First-principles data

With r2SCAN+U, we obtain for Sr2MnAlO5 (Ima2) a Sr-projected ⟨ω_ph⟩ of 149 cm⁻¹, a Mn-projected ⟨ω_ph⟩ of 266 cm⁻¹, an Al-projected ⟨ω_ph⟩ of 482 cm⁻¹ and an O-projected ⟨ω_ph⟩ of 410 cm⁻¹.

With r2SCAN+U, we obtain for BaVAs2O8 (P2_1/c) (T/K = 300) a lattice thermal conductivity κ_L of an individual 100 nm crystallite along the a axis of 1.0 W/(m K), a single-grain lattice thermal conductivity κ_l (b axis, 100 nm grain) of 0.99 W/(m K) and a phonon thermal conductivity in the c direction inside one 100 nm grain of 1.1 W/(m K).

Calculations on lanthanum iron oxide (La3FeO6) (Cmc2_1) with r2SCAN+U yield an rms atomic displacement of lanthanum per Cartesian direction at 0 K of 0.033 Å, an rms atomic displacement of iron per Cartesian direction at 0 K of 0.040 Å and an rms atomic displacement of oxygen per Cartesian direction at 0 K of 0.060 Å.

With r2SCAN, we obtain for AgAlSeS (I2_12_12_1) a square root of the a-axis mean-square displacement of Se at 298 K of 0.112 Å, an rms displacement of Se along the b axis at 298 K of 0.119 Å, a u_rms,∥c(Se, 298 K) of 0.127 Å, a square root of the a-axis mean-square displacement of S at 298 K of 0.112 Å, an rms displacement of S along the b axis at 298 K of 0.112 Å and a u_rms,∥c(S, 298 K) of 0.122 Å.

With r2SCAN with spin–orbit coupling, we obtain for electrons as charge carriers in ordered W0.5Mo0.5Se2 (Cmm2) (remark: The undoped crystal's own electrons and holes change the coefficient by 10 μV/K or more up to 10¹⁸ per cm³ at 900 K, and the second set's often at heavier doping and lower temperature too. Those values hang on the gap, and on giving electrons and holes the same relaxation time. r2SCAN usually makes a gap too narrow. HSE06 gives these bands a gap of 1.43 eV) an absolute Seebeck coefficient S(T = 900 K) at doping level N = 1e+18 cm⁻³ of -663 μV K⁻¹, an absolute Seebeck coefficient S(T = 900 K) at doping level N = 1e+19 cm⁻³ of -544 μV K⁻¹, an absolute Seebeck coefficient S(T = 900 K) at doping level N = 1e+20 cm⁻³ of -350 μV K⁻¹ and an absolute Seebeck coefficient S(T = 900 K) at doping level N = 1e+21 cm⁻³ of -174 μV K⁻¹.

Calculations on holes in Ba3WO6 (R-3) with HSE06 with spin–orbit coupling (remark: The holes are so heavy that they may hop rather than move in bands, which the calculation assumes) yield a peak thermoelectric power factor per relaxation time at 300 K of 9.0 ×10¹⁰ W/(m K² s), a peak thermoelectric power factor per relaxation time at 600 K of 13 ×10¹⁰ W/(m K² s) and a peak thermoelectric power factor per relaxation time at 900 K of 15 ×10¹⁰ W/(m K² s).

Calculations on TaNbO2N2 (C2/m) with HSE06 yield a high-frequency relative permittivity of 6.60, a refractive index (RI) of 2.57, a birefringence δ of 0.249, an optical reflectivity at photon energies below E_g of 0.193 and an electronic polarisability of 12.6 Å³ per formula unit.

With r2SCAN+U, we obtain for NiPtO4 (Cmmm) a F_vib(50 K) of 74 meV atom⁻¹, a F_vib(100 K) of 73 meV atom⁻¹, a F_vib(200 K) of 66 meV atom⁻¹, a F_vib(298 K) of 53 meV atom⁻¹, a F_vib(600 K) of -24 meV atom⁻¹ and a F_vib(1000 K) of -180 meV atom⁻¹.

Calculations on strontium calcium vanadium oxide (SrCa2V2O8) (R-3) (T/K = 300) with r2SCAN yield a lattice thermal conductivity (κ_l) along [100] of 1.6 W/(m K), a lattice thermal conductivity κ_l in the b direction of 1.6 W/(m K) and a κ_L along c of 2.1 W/(m K).

With r2SCAN, we obtain for copper magnesium gallium sulfide (CuMg2GaS4) (I-42m) (T/K = 300) a lattice thermal conductivity (κ_l) along [100] of 6.8 W/(m K), a lattice thermal conductivity κ_l in the b direction of 6.8 W/(m K) and a κ_L along c of 5.8 W/(m K).

With r2SCAN, we obtain for Ba2InOsO6 (Fm-3m) (at 300 K) a lattice contribution to the thermal conductivity of 6.2 W/(m K), a κ_L (isotopically pure) of 6.2 W/(m K), a lattice thermal conductivity of a polycrystal with 100 nm grains of 4.7 W/(m K), a phonon thermal diffusivity of 2.5 mm²/s, a volumetric heat capacity at constant volume of 2.46 MJ/(m³ K) and a heat-capacity-weighted anharmonic linewidth (% of frequency) of 2.3.

Calculations on AgInCr4S8 (F-43m) with r2SCAN yield a cell volume per atom of 19.2 Å^3/atom.

With r2SCAN, we obtain for tetragonal zircon BiVO4 an rms atomic displacement of bismuth per Cartesian direction at 298 K of 0.101 Å, an rms atomic displacement of vanadium per Cartesian direction at 298 K of 0.080 Å and an rms atomic displacement of oxygen per Cartesian direction at 298 K of 0.117 Å.

With r2SCAN+rVV10, we obtain for CsErSiS4 (P2_12_12_1) a pressure derivative of the highest mode frequency of 7.8 cm-1/GPa, a mode gamma of the highest-energy phonon of 0.40, a lowest mode Grüneisen parameter γ_i, excluding modes below 50 cm-1 of 0.2 and a bulk modulus B of 29 GPa.

Calculations on C4H8Cl2CoO2 (C2/c) with r2SCAN+rVV10 yield an rms atomic displacement of cobalt per Cartesian direction at 0 K of 0.048 Å, an rms atomic displacement of hydrogen per Cartesian direction at 0 K of 0.134 Å, an rms atomic displacement of carbon per Cartesian direction at 0 K of 0.066 Å, an rms atomic displacement of oxygen per Cartesian direction at 0 K of 0.064 Å and an rms atomic displacement of chlorine per Cartesian direction at 0 K of 0.060 Å.

Calculations on Ba2Cu2SeSF2 (P4mm) with r2SCAN yield a cell volume per atom of 19.7 Å^3/atom.

Calculations on indium hafnium fluoride (In2HfF6) (P-3m1) with r2SCAN+rVV10 (remark: has imaginary modes; without LO-TO splitting) yield an ω_max(Γ) of 626 cm⁻¹.

With r2SCAN+rVV10, we obtain for niobium oxide (Nb2O5) (P2_1/m) (T/K = 300) a frequency at 50% cumulative lattice thermal conductivity for 100 nm grains of 100 cm⁻¹ and a frequency at 90% cumulative lattice thermal conductivity for 100 nm grains of 355 cm⁻¹.

Calculations on manganese thorium telluride (MnThTe3) (Cmcm) with r2SCAN+rVV10 yield an rms atomic displacement of manganese per Cartesian direction at 298 K of 0.138 Å, an rms atomic displacement of thorium per Cartesian direction at 298 K of 0.092 Å and an rms atomic displacement of tellurium per Cartesian direction at 298 K of 0.096 Å.

With r2SCAN+rVV10, we obtain for TiP2S8 (P-4n2) (T/K = 300) a frequency at 50% cumulative lattice thermal conductivity for 100 nm grains of 40 cm⁻¹ and a frequency at 90% cumulative lattice thermal conductivity for 100 nm grains of 96 cm⁻¹.

Calculations on Al3O3(PO4) (R3m) with r2SCAN yield a maximum thickness-shear electromechanical coupling coefficient k² of 7.8 %, a maximum effective transverse piezoelectric stress constant of a clamped thin film of 0.70 C m⁻² and a maximum piezoelectric energy-harvesting figure of merit (FOM) of 7.2 GPa.

Calculations on holes in WSe2 (P-6m2) with r2SCAN with spin–orbit coupling (remark: The undoped crystal's own electrons and holes change the coefficient by 10 μV/K or more up to 10¹⁸ per cm³ at 900 K, and the second set's often at heavier doping and lower temperature too. Those values hang on the gap, and on giving electrons and holes the same relaxation time. r2SCAN usually makes a gap too narrow. HSE06 gives these bands a gap of 1.42 eV) yield a peak thermoelectric power factor per relaxation time at 300 K for a thermopower magnitude of 100 μV/K or more of 9.5 ×10¹⁰ W/(m K² s).

With HSE06, we obtain for silver zinc nickel fluoride (Ag2ZnNiF6) (P-1) a high-frequency relative permittivity of 2.71, a refractive index (RI) of 1.64, a birefringence δ of 0.010, an optical reflectivity at photon energies below E_g of 0.059 and an electronic polarisability of 10.6 Å³ per formula unit.

With r2SCAN, we obtain for the Pr-Tl compound PrTl (Pm-3m) an Eliashberg coupling constant λ of 0.28, a Σλ_ν/λ for the three lowest phonon branches (ν = 1–3) of 68 %, a critical temperature for superconductivity with the 4f electrons treated as nonmagnetic of 0.00 K, an anisotropic-gap critical temperature with the 4f electrons treated as non-magnetic of 0.00 K, a Sommerfeld constant γ including the electron-phonon factor (1 + λ) of 4.0 mJ/(K² mol of formula units) and a density of states at the Fermi level for both spins of 0.67 per eV per atom.

Calculations on positive charge carriers (holes) in zinc indium aluminum selenide (ZnInAlSe4) (I-4) with r2SCAN with spin–orbit coupling yield a peak thermoelectric power factor per relaxation time at 300 K of 14 ×10¹⁰ W/(m K² s), a peak thermoelectric power factor per relaxation time at 600 K of 42 ×10¹⁰ W/(m K² s) and a peak thermoelectric power factor per relaxation time at 900 K of 66 ×10¹⁰ W/(m K² s).

Calculations on platinum selenide (PtSe4) (P2_1/c) (T/K = 300) with r2SCAN+rVV10 yield a v_median of heat carriers along the axis of smallest κ of 1.4 km/s and a median lifetime of heat-carrying phonons along the direction of lowest thermal conductivity of 50 ps.

Calculations on lithium calcium bromide (Li2CaBr4) (C2/m) with r2SCAN+rVV10 yield an rms atomic displacement of lithium per Cartesian direction at 0 K of 0.102 Å, an rms atomic displacement of calcium per Cartesian direction at 0 K of 0.058 Å and an rms atomic displacement of bromine per Cartesian direction at 0 K of 0.056 Å.

Calculations on NaZn(CO3)(OH) (Pc) with r2SCAN yield an elastic constant C46 of 7.3 GPa.

With HSE06 with spin–orbit coupling, we obtain for holes in NH4BPO4F (P213) (remark: The holes are so heavy that they may hop rather than move in bands, which the calculation assumes) an absolute Seebeck coefficient S(T = 600 K) at doping level N = 1e+18 cm⁻³ of 844 μV K⁻¹, an absolute Seebeck coefficient S(T = 600 K) at doping level N = 1e+19 cm⁻³ of 646 μV K⁻¹, an absolute Seebeck coefficient S(T = 600 K) at doping level N = 1e+20 cm⁻³ of 447 μV K⁻¹ and an absolute Seebeck coefficient S(T = 600 K) at doping level N = 1e+21 cm⁻³ of 246 μV K⁻¹.

With HSE06 with spin–orbit coupling, we obtain for electrons as charge carriers in Ga2SeS2 (Imm2) an absolute Seebeck coefficient S(T = 300 K) at doping level N = 1e+18 cm⁻³ of -309 μV K⁻¹, an absolute Seebeck coefficient S(T = 300 K) at doping level N = 1e+19 cm⁻³ of -133 μV K⁻¹ and an absolute Seebeck coefficient S(T = 300 K) at doping level N = 1e+20 cm⁻³ of -47 μV K⁻¹.

Calculations on calcium lanthanum phosphide (Ca3LaP3) (P2_13) (T/K = 600) with r2SCAN yield a wavenumber below which vibrational modes carry 50% of the heat current of 53 cm⁻¹ and a wavenumber below which vibrational modes carry 90% of the heat current of 191 cm⁻¹.

Calculations on Pr(HCO2)3 (R3m) with r2SCAN (remark: without LO-TO splitting) yield an ω_max(Γ) of 3035 cm⁻¹.